AgHg2GaS4 in I-42m | PET-OMat-S (machine-learned potential) | C44 25.04 GPa | ν_H 0.351 | polycrystalline longitudinal sound velocity 3.596 km/s | shear sound speed (polycrystalline) 1.725 km/s | Debye temperature Θ_D from the average sound velocity 198.8 K
CuAlSnTe4 in I-4 | MACE-MPA-0 (machine-learned potential) | C44 19.69 GPa | ν_H 0.277 | polycrystalline longitudinal sound velocity 3.007 km/s | shear sound speed (polycrystalline) 1.670 km/s | Debye temperature Θ_D from the average sound velocity 174.1 K
Co2Cu3Ti3 in P-62m | PET-OMat-S (machine-learned potential) | C44 47.95 GPa | ν_H 0.338 | polycrystalline longitudinal sound velocity 5.480 km/s | shear sound speed (polycrystalline) 2.714 km/s | Debye temperature Θ_D from the average sound velocity 381.1 K
AgGaMg2Se4 in I-42m | SevenNet-0+D3(BJ) (machine-learned potential) | C44 20.28 GPa | ν_H 0.374 | polycrystalline longitudinal sound velocity 3.943 km/s | shear sound speed (polycrystalline) 1.767 km/s | Debye temperature Θ_D from the average sound velocity 202.1 K
CuPtY2 in P4/mmm | PET-MAD-S 1.6 (machine-learned potential) | C44 35.62 GPa | ν_H 0.325 | polycrystalline longitudinal sound velocity 3.907 km/s | shear sound speed (polycrystalline) 1.990 km/s | Debye temperature Θ_D from the average sound velocity 240.9 K
SrRhFeB2 in I-4m2 | SevenNet-l3i5 (machine-learned potential) | C44 22.40 GPa | ν_H 0.301 | polycrystalline longitudinal sound velocity 4.846 km/s | shear sound speed (polycrystalline) 2.583 km/s | Debye temperature Θ_D from the average sound velocity 343.7 K
Mo2NbW5 in I4/mmm | PET-OMAD-S (machine-learned potential) | C44 98.38 GPa | ν_H 0.330 | polycrystalline longitudinal sound velocity 5.067 km/s | shear sound speed (polycrystalline) 2.555 km/s | Debye temperature Θ_D from the average sound velocity 339.9 K
ordered In0.8Ga0.2P0.6As0.4 in R3m | MACE-MPA-0 (machine-learned potential) | C44 22.27 GPa | ν_H 0.314 | calculated Vickers hardness (empirical relation) 3.855 GPa | polycrystalline longitudinal sound velocity 4.430 km/s | shear sound speed (polycrystalline) 2.308 km/s | Debye temperature Θ_D from the average sound velocity 257.1 K
LaRhBiO6 in P312 | MACE-MPA-0 (machine-learned potential) | C44 44.13 GPa | ν_H 0.352 | polycrystalline longitudinal sound velocity 4.929 km/s | shear sound speed (polycrystalline) 2.353 km/s | Debye temperature Θ_D from the average sound velocity 320.9 K
La2Rh3Ni in R-3m | MACE-MPA-0 (machine-learned potential) | C44 25.79 GPa | ν_H 0.377 | polycrystalline longitudinal sound velocity 4.149 km/s | shear sound speed (polycrystalline) 1.847 km/s | Debye temperature Θ_D from the average sound velocity 234.4 K
Ba3PtAu2P3 in R32 | PET-OMat-S (machine-learned potential) | C44 25.85 GPa | ν_H 0.305 | polycrystalline longitudinal sound velocity 3.612 km/s | shear sound speed (polycrystalline) 1.914 km/s | Debye temperature Θ_D from the average sound velocity 215.4 K
BaGaIrNi in R3m | MACE-MPA-0 (machine-learned potential) | C44 4.48 GPa | ν_H 0.391